Simulation summary

At the rMS-RPBEl level, In2PSb [P1] shows a theoretical HOMO-LUMO gap of 0.072 eV.

At the DFT-LDA level, a Pb-for-Sb substitution (Pb_{Sb}) in stibioclaudetite (SbAsO3) (substitution level 1/8) shows a total spin magnetic moment of the cell of 1 μB and a maximum site-projected spin moment of 0.279 μB.

According to DFT (PBEsol), a Nb-for-Zr substitution (Nb_{Zr}) in Sc3ZrSn2 [P-4m2] (substitution level 1/4) has an energy of substitution of 0.49 eV.

According to HISS, a sheet of RhBr3 [C2/m] (2 layers) has a theoretical bandgap of 3.48 eV.

According to r2SCAN meta-GGA, a neutral Rh vacancy in HfRh2Zn [P4/mmm] (32-atom cell) has a mean outward relaxation of the nearest neighbours around the defect of -0.018 Å and a largest displacement magnitude among host-lattice atoms of 0.056 Å.

At the DFT (PBEsol) level, AgBiF4 [P4/mmm] shows an average volume per atom of 15.0 Å^3/atom.

At the r2SCAN+D3(BJ) level, a neutral O interstitial in Sr2CuP2O8 [C2/m] (26-atom cell) (remark: not the ground state) shows a total spin magnetic moment of the cell of 2 μB and a maximum site-projected spin moment of 0.708 μB.

According to r2SCAN+D3(BJ), a neutral Ta vacancy in Hf2TaSe4Te2 [P3m1] (36-atom cell, from the pure elements) has a formation energy E_f of 1.82 eV.

At the HSE06 hybrid DFT level, a S-for-O substitution (S_{O}) (site 3 of 4) in La3AlO6 [Cmc21] (substitution level 1/24) shows a theoretical largest Eg near the Fermi energy of 5.365 eV and a theoretical HOMO-LUMO gap of 5.365 eV.

At the r2SCAN+D4 level, an Ag-for-Hg substitution (Ag_{Hg}) in ordered Hg0.25Zn0.75Se [P3m1] (substitution level 1/4) (remark: doubtful: the moment doesn't fit the electron count, so bands are partly filled on this k-mesh) shows a total spin magnetic moment of the cell of 0.555 μB and a maximum site-projected spin moment of 0.094 μB.

At the r2SCAN meta-GGA level, a neutral Au-site vacancy (V_{Au}) in PtAuAl4 [P4/mmm] (24-atom supercell, elemental reference states) shows a formation energy E_f of 3.13 eV.

At the MACE-MPA-0 (machine-learned potential) level, CrMn2Co [P4/mmm] shows an elastic constant C44 of 120.5 GPa, a Poisson's ratio from the Hill-averaged bulk and shear moduli of 0.243, a longitudinal sound velocity vl (polycrystalline) of 5.990 km s⁻¹, a S-wave velocity of the polycrystalline material of 3.491 km s⁻¹ and an elastic Debye temperature θD of 500.9 K.